Crystal  Space group  Case  Method  Ionization energy [eV]
Cu1 S1 Sc1 Se1(110) surface  C2/m  10.7 Å slab  HSEsol  6.04
Hg1 S1 Sn1(010) surface  P2$_{1}$/m  9.9 Å slab  HSE  4.20
Br6 Ca2 Pb1  -  Cl atom occupying a Br lattice site (next to 1 Ca and 2 Pb) in a sheet, 1-in-18 replacement  HSEsol  7.78
I2 Rb1 Tl1(10$\bar{1}$0) surface  R$\bar{3}$m  8.7 Å slab  r²SCAN  5.35